First-principles data

Sr-Rh-Zn compound SrRh4Zn6 (P-6m2); DFT (PBEsol); formation energy -0.22 eV/atom